Calculated properties

Crystal	Case	Method	Remark	Result
hexagonal wurtzite-phase CdSe, space group P6₃mc (No. 186), with I on 6.25% of the Se sites (1.1×10^21 cm^-3)	ordered neutral dopants, r2SCAN+rVV10 lattice parameters of the pristine host, spin-orbit coupling neglected	LAK on r²SCAN geometries	the same calculation in HSE06 missed its lab check	rise of the absorption edge (undoped host with as many electrons in rigid bands) 1.501 eV; optical effective mass (undoped host with as many electrons in rigid bands) 0.471 m_e; unscreened plasma energy (undoped host with as many electrons in rigid bands) 1.79 eV
substitutionally Hf-doped Zn2SnO4 (P4122) (6.25% of Zn sites, 1.5×10²¹ cm⁻³)	periodically repeated neutral dopants, site with 6 O neighbors and point symmetry 2, r2SCAN lattice constants of the pristine host, no SOC	r²SCAN	the same calculation in HSE06 missed its lab check; another form is close in energy, and other methods may prefer it	rise of the absorption edge (undoped host with as many electrons in rigid bands) 1.912 eV; optical effective mass (undoped host with as many electrons in rigid bands) 0.591 m_e; unscreened plasma energy (undoped host with as many electrons in rigid bands) 2.68 eV
Si-substituted InSb (F-43m, 1.56% Si occupancy on the In site, 2.3×10²⁰ cm⁻³)	ordered neutral dopants, r2SCAN+rVV10 lattice parameters of the pristine host, spin-orbit coupling neglected	r²SCAN	the same calculation in HSE06 missed its lab check	rise of the absorption edge (undoped host with as many electrons in rigid bands) 0.889 eV; optical effective mass (undoped host with as many electrons in rigid bands) 0.161 m_e; unscreened plasma energy (undoped host with as many electrons in rigid bands) 1.39 eV
heavily Si-doped GaAlAs2 (P-4m2) with 6.25% substitution on the Al sublattice (6.8×10²⁰ cm⁻³)	ordered-alloy model without spin-orbit coupling, periodic arrangement of neutral dopant atoms, undoped bulk r2SCAN cell dimensions	LAK on r²SCAN geometries	the same calculation in HSE06 missed its lab check	rise of the absorption edge (undoped host with as many electrons in rigid bands) 0.254 eV; optical effective mass (undoped host with as many electrons in rigid bands) 0.354 m_e; unscreened plasma energy (undoped host with as many electrons in rigid bands) 1.63 eV
F-43m GaSb with [Ge_Ga] = 1.1×10²¹ cm⁻³ (6.25% of Ga sites)	ordered neutral dopants, r2SCAN+rVV10 lattice parameters of the pristine host, spin-orbit coupling neglected	r²SCAN	the same calculation in HSE06 missed its lab check	rise of the absorption edge (undoped host with as many electrons in rigid bands) 0.712 eV; optical effective mass (undoped host with as many electrons in rigid bands) 0.204 m_e; unscreened plasma energy (undoped host with as many electrons in rigid bands) 2.72 eV
MgZnO2 (Pmc21) with Zr replacing 6.25% of the Mg atoms, i.e. 1.3×10²¹ Zr atoms per cm³	ordered-alloy model without spin-orbit coupling, periodic arrangement of neutral dopant atoms, undoped bulk r2SCAN cell dimensions	r²SCAN	the same calculation in HSE06 missed its lab check	rise of the absorption edge (undoped host with as many electrons in rigid bands) 1.588 eV; optical effective mass (undoped host with as many electrons in rigid bands) 0.601 m_e; unscreened plasma energy (undoped host with as many electrons in rigid bands) 2.46 eV
Se-substituted InSb (F-43m, 1.56% Se occupancy on the Sb site, 2.3×10²⁰ cm⁻³)	ordered neutral dopants, r2SCAN+rVV10 lattice parameters of the pristine host, spin-orbit coupling neglected	TASK on r²SCAN geometries	the same calculation in HSE06 missed its lab check; the sampled k-points may miss some valleys	rise of the absorption edge (undoped host with as many electrons in jellium) 0.956 eV; optical effective mass (undoped host with as many electrons in jellium) 0.175 m_e; unscreened plasma energy (undoped host with as many electrons in jellium) 1.33 eV
InGaZnO4 (R3m) with P on 11.1% of the Ga sites (1.4×10²¹ cm⁻³)	crystal with Ga and Zn in separate layers, periodic array of neutral dopants, at the undoped r2SCAN lattice, site symmetry m, no spin-orbit coupling	TASK on r²SCAN geometries	the same calculation in HSE06 missed its lab check; another form is close in energy, and other methods may prefer it	rise of the absorption edge (undoped host with as many electrons in rigid bands) 1.798 eV; optical effective mass (undoped host with as many electrons in rigid bands) 0.639 m_e; unscreened plasma energy (undoped host with as many electrons in rigid bands) 2.43 eV
I-substituted ZnTe (F-43m, 3.12% I occupancy on the Te site, 5.6×10²⁰ cm⁻³)	ordered neutral dopants, r2SCAN+rVV10 lattice parameters of the pristine host, spin-orbit coupling neglected	TASK on r²SCAN geometries	the same calculation in HSE06 missed its lab check	rise of the absorption edge (undoped host with as many electrons in rigid bands) 0.527 eV; optical effective mass (undoped host with as many electrons in rigid bands) 0.271 m_e; unscreened plasma energy (undoped host with as many electrons in rigid bands) 1.68 eV
Ca-substituted GaAs (F-43m, 3.12% Ca occupancy on the Ga site, 6.9×10²⁰ cm⁻³)	periodic dopants in charge state q = 0, undoped lattice parameters from r2SCAN, w/o SOC	HSE06 on r²SCAN geometries	this method missed its lab check	rise of the absorption edge (undoped host with as many holes in rigid bands) 0.437 eV; optical effective mass (undoped host with as many holes in rigid bands) 0.403 m_e; unscreened plasma energy (undoped host with as many holes in rigid bands) 1.53 eV
heavily Cd-doped GaAlAs2 (P-4m2) with 6.25% substitution on the Al sublattice (6.8×10²⁰ cm⁻³)	ordered-alloy model without spin-orbit coupling, periodic arrangement of neutral dopant atoms, undoped bulk r2SCAN cell dimensions	r²SCAN	the same calculation in HSE06 missed its lab check	rise of the absorption edge 0.153 eV; optical effective mass of the holes 0.510 m_e; unscreened plasma energy 1.36 eV
Zn2SnO4 (P4122) with W on 12.5% of the Zn sites (3.1×10²¹ cm⁻³)	periodic array of neutral dopants, site beside 6 O, at the undoped r2SCAN lattice, site symmetry 2, no spin-orbit coupling	LAK on r²SCAN geometries	the same calculation in HSE06 missed its lab check	rise of the absorption edge (undoped host with as many electrons in rigid bands) 1.902 eV; optical effective mass (undoped host with as many electrons in rigid bands) 0.575 m_e; unscreened plasma energy (undoped host with as many electrons in rigid bands) 2.72 eV
Br-substituted CdTe (F-43m, 3.12% Br occupancy on the Te site, 4.5×10²⁰ cm⁻³)	ordered neutral dopants, r2SCAN+rVV10 lattice parameters of the pristine host, spin-orbit coupling neglected	HSE06 on r²SCAN geometries	this method missed its lab check; the sampled k-points may miss some valleys	rise of the absorption edge (undoped host with as many electrons in jellium) 1.110 eV; optical effective mass (undoped host with as many electrons in jellium) 0.338 m_e; unscreened plasma energy (undoped host with as many electrons in jellium) 1.36 eV
In2O3 (Ia-3) with Mo on 1.56% of the In sites (4.8×10²⁰ cm⁻³)	periodic array of neutral dopants, site beside 6 O, at the undoped r2SCAN lattice, site symmetry -3, no spin-orbit coupling	LAK on r²SCAN geometries	the same calculation in HSE06 missed its lab check; another form is close in energy, and other methods may prefer it; dopant states pin the Fermi level, so the carrier count is an estimate	rise of the absorption edge (undoped host with as many electrons in rigid bands) 0.401 eV; optical effective mass (undoped host with as many electrons in rigid bands) 0.273 m_e; unscreened plasma energy (undoped host with as many electrons in rigid bands) 0.836 eV
heavily doped Ge (Fd-3m) with Zn substituting for 1.56% of the host atoms (6.8×10²⁰ cm⁻³)	periodic neutral impurities, r2SCAN lattice of the undoped host, spin-orbit coupling neglected, conduction band minimum taken at the L point	r²SCAN	the same calculation in HSE06 missed its lab check; the Fermi level is uncertain	rise of the absorption edge 0.800 eV
CdTe (F-43m) with Cl on 6.25% of the Te sites (9.0×10²⁰ cm⁻³)	periodic array of neutral dopants, at the undoped r2SCAN+rVV10 lattice, no spin-orbit coupling	HSE06 on r²SCAN geometries	this method missed its lab check	rise of the absorption edge (undoped host with as many electrons in rigid bands) 1.327 eV; optical effective mass (undoped host with as many electrons in rigid bands) 0.359 m_e; unscreened plasma energy (undoped host with as many electrons in rigid bands) 1.86 eV
InN (space group P6_3mc) doped with 8.9×10²⁰ cm⁻³ of C replacing 2.78% of the In atoms	neutral-dopant supercell, cell held at the pristine r2SCAN lattice, mirror-only site symmetry, spin-orbit coupling omitted	LAK on r²SCAN geometries	the same calculation in HSE06 missed its lab check	rise of the absorption edge (undoped host with as many electrons in rigid bands) 1.673 eV; optical effective mass (undoped host with as many electrons in rigid bands) 0.413 m_e; unscreened plasma energy (undoped host with as many electrons in rigid bands) 1.72 eV
S-substituted GaSb (F-43m, 1.56% S occupancy on the Sb site, 2.7×10²⁰ cm⁻³)	ordered neutral dopants, r2SCAN+rVV10 lattice parameters of the pristine host, spin-orbit coupling neglected	TASK on r²SCAN geometries	the same calculation in HSE06 missed its lab check; the sampled k-points may miss some valleys	rise of the absorption edge (undoped host with as many electrons in jellium) 0.459 eV; optical effective mass (undoped host with as many electrons in jellium) 0.159 m_e; unscreened plasma energy (undoped host with as many electrons in jellium) 1.54 eV
F-43m ZnSe with [I_Se] = 1.4×10²¹ cm⁻³ (6.25% of Se sites)	periodic dopants in charge state q = 0, undoped lattice parameters from r2SCAN, w/o SOC	r²SCAN	the same calculation in HSE06 missed its lab check; the sampled k-points may miss some valleys	rise of the absorption edge (undoped host with as many electrons in jellium) 1.451 eV; optical effective mass (undoped host with as many electrons in jellium) 0.407 m_e; unscreened plasma energy (undoped host with as many electrons in jellium) 2.16 eV
GaSb (F-43m) with Si on 1.56% of the Sb sites (2.7×10²⁰ cm⁻³)	periodic array of neutral dopants, at the undoped r2SCAN+rVV10 lattice, no spin-orbit coupling	LAK on r²SCAN geometries	the same calculation in HSE06 missed its lab check	rise of the absorption edge 0.313 eV; optical effective mass of the holes 0.313 m_e; unscreened plasma energy 1.10 eV
substitutionally Ce-doped Zn2SnO4 (P4122) (12.5% of Zn sites, 3.1×10²¹ cm⁻³)	charge-neutral periodic doping, site bonded to 4 oxygen atoms, cell fixed to the undoped r2SCAN lattice, no spin-orbit interaction	HSE06 on r²SCAN geometries	this method missed its lab check	rise of the absorption edge (undoped host with as many electrons in rigid bands) 1.940 eV; optical effective mass (undoped host with as many electrons in rigid bands) 0.567 m_e; unscreened plasma energy (undoped host with as many electrons in rigid bands) 2.74 eV
Cl-substituted CdTe (F-43m, 3.12% Cl occupancy on the Te site, 4.5×10²⁰ cm⁻³)	ordered neutral dopants, r2SCAN+rVV10 lattice parameters of the pristine host, spin-orbit coupling neglected	TASK on r²SCAN geometries	the same calculation in HSE06 missed its lab check	rise of the absorption edge (undoped host with as many electrons in rigid bands) 0.989 eV; optical effective mass (undoped host with as many electrons in rigid bands) 0.396 m_e; unscreened plasma energy (undoped host with as many electrons in rigid bands) 1.25 eV
F-43m ZnSe with [N_Se] = 1.4×10²¹ cm⁻³ (6.25% of Se sites)	periodic dopants in charge state q = 0, undoped lattice parameters from r2SCAN, w/o SOC	HSE06 on r²SCAN geometries	this method missed its lab check	rise of the absorption edge 0.156 eV; optical effective mass of the holes 0.732 m_e; unscreened plasma energy 1.61 eV
As-substituted γ-InSe (R3m, 6.25% As on the Se site, 1.1×10²¹ cm⁻³)	bulk van der Waals crystal, ordered neutral dopants on the site next to 3 In in the layer's lower half along z, lattice fixed at undoped-host r2SCAN+rVV10 values, 3m site, without spin-orbit coupling	HSE06 on r²SCAN+rVV10 geometries	this method missed its lab check; another form is close in energy, and other methods may prefer it	rise of the absorption edge 0.554 eV
ZnO (P63mc) at a doping level of 2.6×10²¹ cm⁻³ (6.25% substitution of Zn by Bi)	periodic dopants in charge state q = 0, undoped lattice parameters from r2SCAN, w/o SOC	TASK on r²SCAN geometries	the same calculation in HSE06 missed its lab check	rise of the absorption edge (undoped host with as many electrons in rigid bands) 1.948 eV; optical effective mass (undoped host with as many electrons in rigid bands) 0.559 m_e; unscreened plasma energy (undoped host with as many electrons in rigid bands) 2.55 eV
Ge-substituted InSb (F-43m, 3.12% Ge occupancy on the Sb site, 4.5×10²⁰ cm⁻³)	ordered neutral dopants, r2SCAN+rVV10 lattice parameters of the pristine host, spin-orbit coupling neglected	r²SCAN	the same calculation in HSE06 missed its lab check	rise of the absorption edge 0.369 eV; optical effective mass of the holes 0.376 m_e; unscreened plasma energy 1.29 eV